Computed values

| formula | space group | case | method | result | expt. |
|---|---|---|---|---|---|
| ordered In$_{0.25}$Al$_{0.75}$As | I-42m | temperature: 300 | r²SCAN+rVV10 | max. principal κ$_L$ (300 K, BTE, r2SCAN) 29.34 W/m·K; isotopically pure average lattice thermal conductivity at 300 K (r2SCAN, BTE) 27.93 W/m·K; four-phonon contribution to the total scattering rate of heat-carrying phonons at 300 K (BTE, r2SCAN) 12.7 %; MFP below which phonons contribute 50% of κ$_{lat}$ at 300 K (r²SCAN, BTE) 340.4 nm; lattice contribution to the thermal conductivity along a at 300 K (Boltzmann transport, r2SCAN functional) 29.34 W/m·K; b-axis κ$_l$ at T = 300 K obtained by solving the BTE with the r²SCAN functional 29.34 W/m·K | - |
| Bi$_8$Sn$_2$AuRh$_9$Zr$_6$Hf$_4$ | P-4 | temperature: 300 | DFT-r2SCAN | max. principal κ$_L$ (300 K, BTE, r2SCAN) 6.48 W/m·K; isotopically pure average lattice thermal conductivity at 300 K (r2SCAN, BTE) 6.13 W/m·K; four-phonon contribution to the total scattering rate of heat-carrying phonons at 300 K (BTE, r2SCAN) 2.1 %; MFP below which phonons contribute 50% of κ$_{lat}$ at 300 K (r²SCAN, BTE) 97.3 nm; lattice contribution to the thermal conductivity along a at 300 K (Boltzmann transport, r2SCAN functional) 5.88 W/m·K; b-axis κ$_l$ at T = 300 K obtained by solving the BTE with the r²SCAN functional 5.88 W/m·K | - |
| W$_2$VCsN$_6$ | I4$_1$/a | temperature: 300 | DFT-r2SCAN | max. principal κ$_L$ (300 K, BTE, r2SCAN) 0.80 W/m·K; isotopically pure average lattice thermal conductivity at 300 K (r2SCAN, BTE) 0.68 W/m·K; four-phonon contribution to the total scattering rate of heat-carrying phonons at 300 K (BTE, r2SCAN) 35.5 %; MFP below which phonons contribute 50% of κ$_{lat}$ at 300 K (r²SCAN, BTE) 0.9 nm; lattice contribution to the thermal conductivity along a at 300 K (Boltzmann transport, r2SCAN functional) 0.63 W/m·K; b-axis κ$_l$ at T = 300 K obtained by solving the BTE with the r²SCAN functional 0.63 W/m·K | - |
| ScAgTe$_2$ | P-42$_1$m | - | DFT-r2SCAN | max. principal κ$_L$ (300 K, BTE, r2SCAN) 1.10 W/m·K | - |
| NaLuMg6S8 | P-3m1 | temperature: 300 | DFT-r2SCAN | max. principal κ$_L$ (300 K, BTE, r2SCAN) 12.09 W/m·K; isotopically pure average lattice thermal conductivity at 300 K (r2SCAN, BTE) 9.01 W/m·K; four-phonon contribution to the total scattering rate of heat-carrying phonons at 300 K (BTE, r2SCAN) 12.6 %; MFP below which phonons contribute 50% of κ$_{lat}$ at 300 K (r²SCAN, BTE) 28.0 nm; lattice contribution to the thermal conductivity along a at 300 K (Boltzmann transport, r2SCAN functional) 12.09 W/m·K; b-axis κ$_l$ at T = 300 K obtained by solving the BTE with the r²SCAN functional 12.09 W/m·K | - |
| BeHgSe$_2$ | I-42d | temperature: 300 | DFT-r2SCAN | max. principal κ$_L$ (300 K, BTE, r2SCAN) 1.54 W/m·K; isotopically pure average lattice thermal conductivity at 300 K (r2SCAN, BTE) 1.51 W/m·K; four-phonon contribution to the total scattering rate of heat-carrying phonons at 300 K (BTE, r2SCAN) 25.3 %; MFP below which phonons contribute 50% of κ$_{lat}$ at 300 K (r²SCAN, BTE) 61.6 nm; lattice contribution to the thermal conductivity along a at 300 K (Boltzmann transport, r2SCAN functional) 1.54 W/m·K; b-axis κ$_l$ at T = 300 K obtained by solving the BTE with the r²SCAN functional 1.54 W/m·K | - |
| rutile tin dioxide | P4$_2$/mnm | temperature: 300 | DFT-r2SCAN | max. principal κ$_L$ (300 K, BTE, r2SCAN) 59.87 W/m·K; isotopically pure average lattice thermal conductivity at 300 K (r2SCAN, BTE) 48.76 W/m·K; four-phonon contribution to the total scattering rate of heat-carrying phonons at 300 K (BTE, r2SCAN) 4.0 %; MFP below which phonons contribute 50% of κ$_{lat}$ at 300 K (r²SCAN, BTE) 80.3 nm; lattice contribution to the thermal conductivity along a at 300 K (Boltzmann transport, r2SCAN functional) 39.26 W/m·K; b-axis κ$_l$ at T = 300 K obtained by solving the BTE with the r²SCAN functional 39.26 W/m·K | thermal conductivity = 55 W/(m K) (rutile, in the basal plane) |
| Ga$_3$CdSiP$_5$ | C222$_1$ | temperature: 300 | DFT-r2SCAN | max. principal κ$_L$ (300 K, BTE, r2SCAN) 25.44 W/m·K; isotopically pure average lattice thermal conductivity at 300 K (r2SCAN, BTE) 22.95 W/m·K; four-phonon contribution to the total scattering rate of heat-carrying phonons at 300 K (BTE, r2SCAN) 8.2 %; MFP below which phonons contribute 50% of κ$_{lat}$ at 300 K (r²SCAN, BTE) 609.5 nm; lattice contribution to the thermal conductivity along a at 300 K (Boltzmann transport, r2SCAN functional) 23.59 W/m·K; b-axis κ$_l$ at T = 300 K obtained by solving the BTE with the r²SCAN functional 17.03 W/m·K | - |
| schafarzikite-type MgSb$_2$O$_4$ | - | temperature: 300 | DFT-r2SCAN | max. principal κ$_L$ (300 K, BTE, r2SCAN) 6.45 W/m·K; isotopically pure average lattice thermal conductivity at 300 K (r2SCAN, BTE) 4.58 W/m·K; four-phonon contribution to the total scattering rate of heat-carrying phonons at 300 K (BTE, r2SCAN) 16.1 %; MFP below which phonons contribute 50% of κ$_{lat}$ at 300 K (r²SCAN, BTE) 29.6 nm; lattice contribution to the thermal conductivity along a at 300 K (Boltzmann transport, r2SCAN functional) 3.54 W/m·K; b-axis κ$_l$ at T = 300 K obtained by solving the BTE with the r²SCAN functional 3.54 W/m·K | - |
| BiAsO$_4$ (bismuth arsenate) | I4$_1$/amd | temperature: 300 | DFT-r2SCAN | max. principal κ$_L$ (300 K, BTE, r2SCAN) 4.27 W/m·K; isotopically pure average lattice thermal conductivity at 300 K (r2SCAN, BTE) 3.13 W/m·K; four-phonon contribution to the total scattering rate of heat-carrying phonons at 300 K (BTE, r2SCAN) 12.8 %; MFP below which phonons contribute 50% of κ$_{lat}$ at 300 K (r²SCAN, BTE) 10.3 nm; lattice contribution to the thermal conductivity along a at 300 K (Boltzmann transport, r2SCAN functional) 2.55 W/m·K; b-axis κ$_l$ at T = 300 K obtained by solving the BTE with the r²SCAN functional 2.55 W/m·K | - |
| monoclinic aluminum niobate | - | - | DFT-r2SCAN | max. principal κ$_L$ (300 K, BTE, r2SCAN) 21.16 W/m·K; phonon thermal conductivity divided by linear expansion coefficient at 300 K from r2SCAN 4.92 MW/m | - |
| ordered AuIn$_{0.5}$Al$_{0.5}$Te$_2$ | I222 | temperature: 300 | r²SCAN+rVV10 | max. principal κ$_L$ (300 K, BTE, r2SCAN) 1.64 W/m·K; isotopically pure average lattice thermal conductivity at 300 K (r2SCAN, BTE) 1.28 W/m·K; four-phonon contribution to the total scattering rate of heat-carrying phonons at 300 K (BTE, r2SCAN) 17.8 %; MFP below which phonons contribute 50% of κ$_{lat}$ at 300 K (r²SCAN, BTE) 48.3 nm; lattice contribution to the thermal conductivity along a at 300 K (Boltzmann transport, r2SCAN functional) 1.64 W/m·K; b-axis κ$_l$ at T = 300 K obtained by solving the BTE with the r²SCAN functional 0.65 W/m·K | - |